DFT results

[PET-OMat-S+D3(BJ) (machine-learned potential)] Mg1 Se2 Zn1 (space group P6_3mc), +3.6% biaxial strain in the (0001) plane: lowest optical phonon at the zone centre (negative if imaginary) = 35.40 cm⁻¹